Computed values

ThPd2Si2 (I4/mmm), (102) surface by DFT (PBEsol) → work function Φ 3.79 eV
bcc Nb, (310) face by r2SCAN meta-GGA → work function Φ 3.69 eV; vs expt.: work function 4.18 eV (single crystal, (310) face, thermionic emission)
PrPd5Zn2 (#139), (100) surface by DFT (PBEsol) → work function Φ 4.08 eV
trigonal Li<sub>4</sub>CdB<sub>4</sub> (P-3m1, No. 164), (0001) face by r2SCAN meta-GGA → work function Φ 2.47 eV
PrPd5Al2 (#139), (116) surface by r2SCAN meta-GGA → work function Φ 3.95 eV
cubic ZrCu<sub>2</sub>Cd (Fm-3m, No. 225), (211) face by r2SCAN meta-GGA → work function Φ 3.96 eV
orthorhombic MoNiB<sub>2</sub> (Pnma, No. 62), (102) face, nonmagnetic calculation by r2SCAN meta-GGA → work function Φ 4.14 eV
PrPd2Al3 (P6/mmm), (11-21) surface by r2SCAN meta-GGA → work function Φ 3.99 eV
PrCu2Si2 (#139), (112) surface by r2SCAN meta-GGA → work function Φ 4.14 eV
cubic Nb<sub>6</sub>SnBi (Pm-3, No. 200), (111) face by DFT (PBEsol) → work function Φ 3.87 eV
cubic Nb<sub>12</sub>AlGe<sub>2</sub>Te (Fm-3, No. 202), (111) face by DFT (PBEsol) → work function Φ 3.75 eV
YRh3C (Pm-3m), (110) surface by r2SCAN meta-GGA → work function Φ 3.77 eV
cubic Nb<sub>12</sub>AlSiSb<sub>2</sub> (Fm-3, No. 202), (321) face by DFT (PBEsol) → work function Φ 3.92 eV
PrPd2Si2 (#139), (112) surface by r2SCAN meta-GGA → work function Φ 4.05 eV
tetragonal Hg<sub>2</sub>Cd (I4/mmm, No. 139), (310) face by r2SCAN meta-GGA → work function Φ 4.06 eV
NbNiB2 (Pnma), (201) surface, no spin by r2SCAN meta-GGA → work function Φ 4.73 eV
cubic Nb<sub>6</sub>GaTe (Pm-3, No. 200), (201) face by DFT (PBEsol) → work function Φ 4.04 eV
orthorhombic WNiB<sub>2</sub> (Pmma, No. 51), (001) face, nonmagnetic calculation by r2SCAN meta-GGA → work function Φ 4.98 eV